LDA (VWN) predicts that Ni3AgN (space group Pm-3m) has a DOS near EF (about ±0.2 eV) of 1.057 states/eV per atom and a maximum site-projected spin moment of 0.000 μB.
DFT-PBEsol predicts that CrB-type VB (uniaxial [010] strain of -0.8%) has a DOS near EF (about ±0.2 eV) of 0.299 states/eV per atom, an average Fermi velocity of 4.018 10⁵ m/s, an E(ε) − E(0) of 1.172 meV/atom and a uniaxial stress (+ tensile, − compressive) of -5.330 GPa.
HSE12s gives Sc2ZrN3 (space group Immm) (uniaxial [010] strain of -1.5%) a DOS near EF (about ±0.2 eV) of 0.158 states/eV per atom, an E(ε) − E(0) of 3.894 meV/atom and a uniaxial stress (+ tensile, − compressive) of -7.451 GPa.
DFT (r2SCAN) predicts that AgCd (space group P4/mmm) has a DOS near EF (about ±0.2 eV) of 0.251 states/eV per atom, an average Fermi velocity of 15.57 10⁵ m/s, a direction-averaged Drude plasma frequency of 9.257 eV, an in-plane Drude plasma frequency of 9.239 eV, a Drude plasma frequency for light polarized along c of 9.295 eV and a directionally averaged resistivity–mean free path product of 8.928 10⁻¹⁶ Ω m².